Simulation summary

We ran r2SCAN+rVV10 on the reaction Si2Cl6(g) → Si2Cl5* + Cl* (dissociative adsorption) at the two atoms of one dimer (bare Si and bare Si) on otherwise Cl-covered Si(001)-2×1 (2.36 nm² cell) and found that its length of the new Si-Si bond in the product is 2.35 Å and its new Cl-Si bond length in the product is 2.06 angstrom.